Formula  Space group  Method  V/N [A^3/atom]
Ba4 Pd1 Pt3 Te4  C2, no. 5  DFT-PBEsol  28.1